Computed values

MnRh2In (space group Fm-3m) by PBEsol (remark: not the ground state) -> density of states within about 0.4 eV of the Fermi energy 0.702 states/eV per atom, spin polarization ratio near the Fermi energy 63.03 %, maximum spin magnetic moment on a single atom 3.634 μ_B
hexagonal CrSnO2 (space group P6_3/mmc), substitutional Al impurity at the Cr site (Al_Cr), sublattice concentration 1/8 by r²SCAN+rVV10 -> density of states within about 0.4 eV of the Fermi energy 0.123 states/eV per atom, spin polarization ratio near the Fermi energy 7.28 %, net magnetic moment of the simulation cell (spin only) 20.68 μ_B, maximum spin magnetic moment on a single atom 2.615 μ_B
tetragonal SrAg2GaSn (space group I4mm), substitutional Cu impurity at the Ag site (Cu_Ag), sublattice concentration 1/10 by r²SCAN+rVV10 -> density of states within about 0.4 eV of the Fermi energy 0.410 states/eV per atom
D022 TaPd3 (space group I4/mmm), substitutional Sc impurity at the Pd site (Sc_Pd) (site 1 of 2), sublattice concentration 1/27 by PBEsol -> density of states within about 0.4 eV of the Fermi energy 0.459 states/eV per atom
orthorhombic UVC2 (space group Pnma) by PBEsol -> density of states within about 0.4 eV of the Fermi energy 0.953 states/eV per atom
ZrSb (space group Cmcm), neutral H interstitial, 36-atom cell by HSEsol -> density of states within about 0.4 eV of the Fermi energy 0.418 states/eV per atom
trigonal niobium monosulfide (NbS) (space group P3m1) by HISS -> density of states within about 0.4 eV of the Fermi energy 0.482 states/eV per atom
Sr3CaAg4 (space group P4/mmm), In substituting for Ag, 1 in 16 by HSE06 -> density of states within about 0.4 eV of the Fermi energy 0.603 states/eV per atom
orthorhombic ScGe3 (space group Cmcm), neutral Sc-site vacancy (V_Sc), supercell size: 32 atoms by r²SCAN+SOC -> density of states within about 0.4 eV of the Fermi energy 0.374 states/eV per atom
La2AuGa7 (space group P-4m2), neutral C interstitial, 30-atom cell by PBEsol -> density of states within about 0.4 eV of the Fermi energy 0.311 states/eV per atom
monoclinic ordered Sn0.25Ge0.75 (space group Cm), substitutional B impurity at the Ge site (B_Ge) (site 10 of 12), sublattice concentration 1/36 by PBEsol -> density of states within about 0.4 eV of the Fermi energy 0.112 states/eV per atom
MoPt6Ni5 (space group Cmmm), neutral Pt-on-Ni antisite (site 3 of 3), 36-atom cell by HSE06 -> density of states within about 0.4 eV of the Fermi energy 0.406 states/eV per atom, spin polarization ratio near the Fermi energy -13.39 %, net magnetic moment of the simulation cell (spin only) 16.62 μ_B, maximum spin magnetic moment on a single atom 1.401 μ_B